Simulation summary

* Fm-3m CaF2(110) on monolayer MoS2: r2SCAN+rVV10 (remark: this method missed its lab check) optical dielectric constant of the film along the surface normal 2.21
* TiO₂(101) (P4₂/mnm)/IrO₂(101) stack: r2SCAN+rVV10 (remark: this method missed its lab check) optical dielectric constant of the film along the surface normal 7.43
* Si₂N₂O(110)/Cu(100) stack: r2SCAN+rVV10 (remark: this method missed its lab check) optical dielectric constant of the film along the surface normal 3.20
* La₂Zr₂O₇(110)/Au(111) stack: r2SCAN+rVV10 (remark: this method missed its lab check) optical dielectric constant of the film along the surface normal 4.48
* P4/nmm LaOF(001) on Im-3m Fe(100): r2SCAN+rVV10 (remark: this method missed its lab check) optical dielectric constant of the film along the surface normal 3.15
* monoclinic Al₂O₃(100)/WN(101̄0) stack: r2SCAN+rVV10 (remark: this method missed its lab check) optical dielectric constant of the film along the surface normal 3.02
* Si₂N₂O(010)/Au(111) stack: r2SCAN+rVV10 (remark: this method missed its lab check) optical dielectric constant of the film along the surface normal 3.28
* tetragonal HfO₂(100) (distorted by relaxation)/Au(110) stack: r2SCAN+rVV10 (remark: this method missed its lab check) optical dielectric constant of the film along the surface normal 4.89
* BaZrO₃(100)/RuAl(100) stack: r2SCAN+rVV10 (remark: this method missed its lab check) optical dielectric constant of the film along the surface normal 4.51
* tetragonal HfO₂(001)/SrRuO₃(101) stack: r2SCAN+rVV10 (remark: this method missed its lab check) optical dielectric constant of the film along the surface normal 4.44
* YScO₃(100)/bcc W(110) stack: r2SCAN+rVV10 (remark: carriers leaked into the film; this method missed its lab check) optical dielectric constant of the film along the surface normal 4.43
* ferroelectric orthorhombic HfO₂(100)/Mo(100) stack: r2SCAN+rVV10 (remark: this method missed its lab check) optical dielectric constant of the film along the surface normal 4.63
* La₂Hf₂O₇(110)/Ti(0001) stack: r2SCAN+rVV10 (remark: this method missed its lab check) optical dielectric constant of the film along the surface normal 4.34
* Zr₃GeO₈(001)/WSi₂(001) stack: r2SCAN+rVV10 (remark: this method missed its lab check) optical dielectric constant of the film along the surface normal 4.56
* trigonal SiO₂(101̄0)/Ir(111) stack: r2SCAN+rVV10 (remark: this method missed its lab check) optical dielectric constant of the film along the surface normal 2.43
* P4/nmm LaOCl(001) on Im-3m Nb(110): r2SCAN+rVV10 (remark: carriers leaked into the film; this method missed its lab check) optical dielectric constant of the film along the surface normal 3.95
* Fm-3m HfO2(111), distorted by relaxation, on Fm-3m TaN(100): r2SCAN+rVV10 (remark: this method missed its lab check) optical dielectric constant of the film along the surface normal 4.86
* Si₂CN₄(100)/Ag(111) stack: r2SCAN+rVV10 (remark: this method missed its lab check) optical dielectric constant of the film along the surface normal 2.89
* BaZrO₃(100)/TiC(100) stack: r2SCAN+rVV10 (remark: this method missed its lab check) optical dielectric constant of the film along the surface normal 4.51
* ferroelectric orthorhombic ZrO₂(100)/bcc W(100) stack: r2SCAN+rVV10 (remark: this method missed its lab check) optical dielectric constant of the film along the surface normal 4.90
* epitaxial SrTiO3 on Si(001), with 6 added O atoms: r2SCAN+rVV10 (remark: not checked against measurements) optical dielectric constant of the film along the surface normal 5.51
* trigonal GeO₂(101̄0)/Au(111) stack: r2SCAN+rVV10 (remark: this method missed its lab check) optical dielectric constant of the film along the surface normal 2.99
* YAlO₃(001)/Ir(110) stack: r2SCAN+rVV10 (remark: this method missed its lab check) optical dielectric constant of the film along the surface normal 3.94
* cubic ZrO₂(110) (distorted by relaxation)/RuAl(110) stack: r2SCAN+rVV10 (remark: this method missed its lab check) optical dielectric constant of the film along the surface normal 5.11
* orthorhombic SrZrO₃(001)/Ni(110) stack: r2SCAN+rVV10 (remark: this method missed its lab check) optical dielectric constant of the film along the surface normal 4.28
* ZnGa₂O₄(100)/WN(101̄2) stack: r2SCAN+rVV10 (remark: carriers leaked into the film; this method missed its lab check) optical dielectric constant of the film along the surface normal 3.92
* Fd-3m MgAl2O4(100) on P-6m2 WN(10-12): r2SCAN+rVV10 (remark: this method missed its lab check) optical dielectric constant of the film along the surface normal 2.94
* Pnma CaZrO3(001) on Pm-3m NiAl(110): r2SCAN+rVV10 (remark: this method missed its lab check) optical dielectric constant of the film along the surface normal 4.29
* trigonal La₂O₃(0001)/Ta(111) stack: r2SCAN+rVV10 (remark: this method missed its lab check) optical dielectric constant of the film along the surface normal 4.42
* P42/nmc ZrO2(001) on Im-3m Nb(100): r2SCAN+rVV10 (remark: this method missed its lab check) optical dielectric constant of the film along the surface normal 4.70
* SiO₂(001) (P4₁2₁2)/Ta(100) stack: r2SCAN+rVV10 (remark: this method missed its lab check) optical dielectric constant of the film along the surface normal 2.24
* Pm-3m LaAlO3(110) on Fm-3m TaC(100): r2SCAN+rVV10 (remark: this method missed its lab check) optical dielectric constant of the film along the surface normal 4.47